Calculations on a neutral Hᵢ center in tungsten(VI) oxide (WO₃) (Pm3̄m) (supercell of 32 atoms) with r2SCAN yield a total spin moment per cell of 1 μB and a maximum site-projected spin moment of 0.383 μB. With PBE, we obtain for a N_O center (site 2 of 2) in Ge1 Mg2 O6 Ti1 (R3) (1 out of 24) a total spin moment per cell of 1 μB and a maximum site-projected spin moment of 0.554 μB. Calculations on a neutral Mo_Se center in Mo1 S1 Se1 (P6̄m2) (supercell of 24 atoms) with r2SCAN+rVV10 (remark: doubtful: the moment doesn't fit the electron count, so bands are partly filled on this k-mesh) yield a total spin moment per cell of 1.873 μB and a maximum site-projected spin moment of 1.886 μB. With PBE, we obtain for Ge substituting for N in ScInN2 (R-3m) (under +1.2% of biaxial strain in the (0001) plane ({111} on the underlying cubic axes), 1 in 14) (remark: doubtful: the moment doesn't fit the electron count, so bands are partly filled on this k-mesh) a total spin moment per cell of 0.880 μB and a maximum site-projected spin moment of 0.290 μB. With LDA, we obtain for an Al_Ge center (site 1 of 3) in ordered Sn₀.₅Ge₁.₅SiN₄ (Pm) (dopant: Al, 16.7%) (remark: doubtful) a total spin moment per cell of 0.249 μB and a maximum site-projected spin moment of 0.042 μB. Calculations on a neutral v_Be center in Be1 Se2 Zn1 (P3m1) (supercell of 36 atoms) with PBE (remark: doubtful: the moment doesn't fit the electron count, so bands are partly filled on this k-mesh) yield a total spin moment per cell of 0.594 μB and a maximum site-projected spin moment of 0.083 μB. With LDA, we obtain for a Mg_Al center (site 2 of 2) in Al1 Ga2 N3 (Cm) (dopant: Mg, 16.7%) (remark: doubtful) a total spin moment per cell of 0.000 μB and a maximum site-projected spin moment of 0.000 μB. With r2SCAN+D3(BJ), we obtain for Si substituting for P in InPS4 (C2) (under +0.75% of biaxial strain in the (100) plane, 1 in 5) (remark: doubtful: the moment doesn't fit the electron count, so bands are partly filled on this k-mesh) a total spin moment per cell of 0.567 μB and a maximum site-projected spin moment of 0.059 μB. Calculations on a neutral As interstitial in In4Sb3As (P-43m) (32-atom cell) with PBE (remark: doubtful: the moment doesn't fit the electron count, so bands are partly filled on this k-mesh) yield a total spin moment per cell of 0.650 μB and a maximum site-projected spin moment of 0.097 μB. With r2SCAN, we obtain for C substituting for N (site 2 of 2) in beta-Si3N4 (P63/m) (6.25% C) a total spin moment per cell of 1 μB and a maximum site-projected spin moment of 0.388 μB. Calculations on an As_S center (next to 3 Zr) in ordered Zr₀.₅Ti₀.₅S₂ (P3̄m1) (1 out of 16) with PBE+D3(BJ) (remark: doubtful) yield a total spin moment per cell of 0.347 μB and a maximum site-projected spin moment of 0.067 μB. With PBE, we obtain for a neutral Fe vacancy (site 1 of 2) in PbFe2TiO6 (R3) (40-atom cell) a total spin moment per cell of 8 μB and a maximum site-projected spin moment of 3.891 μB. Calculations on Al substituting for Sn (site 1 of 3) in Sn3GeSi2N8 (Pm) (1 in 6) with PBE (remark: doubtful: the moment doesn't fit the electron count, so bands are partly filled on this k-mesh) yield a total spin moment per cell of 0.880 μB and a maximum site-projected spin moment of 0.195 μB. Calculations on As substituting for Se (site 3 of 3) in a sheet of In2Ga2Se3Te (16.7% As) with PBE (remark: doubtful: the moment doesn't fit the electron count, so bands are partly filled on this k-mesh) yield a total spin moment per cell of 0.838 μB and a maximum site-projected spin moment of 0.331 μB. Calculations on Bi substituting for Mg (4-fold site) in Mg2Ti3O8 (P63mc) (1 in 4) with r2SCAN+rVV10 yield a total spin moment per cell of 1 μB and a maximum site-projected spin moment of 0.190 μB. With PBEsol, we obtain for a Fe_Co center in spherocobaltite (cobalt carbonate) (1 out of 8) (remark: doubtful: the moment doesn't fit the electron count, so bands are partly filled on this k-mesh) a total spin moment per cell of 1.403 μB and a maximum site-projected spin moment of 3.638 μB.